| Compound | Symmetry | System | Method | Remark | Mean phonon-defect scattering rate from the force-constant change alone (2 THz) [ns⁻¹] | Mean phonon-defect scattering rate from the force-constant change alone (3 THz) [ns⁻¹] | Mean phonon-defect scattering rate from the force-constant change alone (4 THz) [ns⁻¹] | Mean phonon-defect scattering rate from the force-constant change alone (6 THz) [ns⁻¹] | Mean phonon-defect scattering rate from the force-constant change alone (8 THz) [ns⁻¹] | Mean phonon-defect scattering rate from the force-constant change alone (12 THz) [ns⁻¹] |
|---|---|---|---|---|---|---|---|---|---|---|
| 3C-carborundum | F-43m | Cr_C center, 1 × 10²⁰ defects per cm³ in the +2 charge state, 2 unpaired spins each, chromium displaced to an interstitial-like position next to its vacated site, excluding scattering by free carriers | r2SCAN + T-matrix and Boltzmann transport | this method missed its lab check on dopants that give free carriers; the defect's scattering is probably a little low; leaves out scattering by the defect's spin or reorientation; rough, as a distortion around the defect is nearly unstable; the force constants are rough | 1.9 | 26 | 310 | 160 | 220 | 180 |